interface between gold(111) and molybdenum disilicide-type tungsten disilicide (110) / r2SCAN+rVV10 / work of separation: 2.58 J/m² / work of adhesion (at most twice the metal's surface energy): 2.45 J/m² / contact angle: 0 degrees / spacing: 2.27 Å
film of hexagonal Ti$_3$Se$_4$(11$\bar{2}$0) on hexagonal indium nitride (10$\bar{1}$0) / r2SCAN+rVV10 (remark: this method failed a lab check: work of separation) / work of separation: 1.24 J/m²
film of hexagonal YGa$_2$(0001) on ferroelectric orthorhombic zirconia(100) / r2SCAN+rVV10 (remark: this method failed a lab check: work of separation) / work of separation: 2.18 J/m²
film of orthorhombic YGe(001) on tetragonal Si$_3$Ge(210) [diamond structure (310)] / r2SCAN+rVV10 (remark: this method failed a lab check: work of separation) / work of separation: 1.91 J/m²
C2/c Ta6S(10-1) on P21/m HfSe3(001) / r2SCAN+rVV10 (remark: this method failed a lab check: work of separation) / work of separation: 2.50 J/m²
film of cubic TbHg(111) on trigonal titanium diselenide (0001) / r2SCAN+rVV10 / work of separation: 1.89 J/m² / shortest distance across: 2.75 Å / contact potential: -2.69 eV
Cr(110) on Ti-ended TiB2(0001) (aluminium diboride structure) / r2SCAN+rVV10 / work of separation: 4.56 J/m² / work of adhesion (at most twice the metal's surface energy): 4.56 J/m² / spacing: 2.39 Å
P-421c Pd4S(100) on I4/mcm CuAl2(211) / r2SCAN+rVV10 / work of separation: 4.15 J/m² / shortest distance across: 2.35 Å / contact potential: 0.77 eV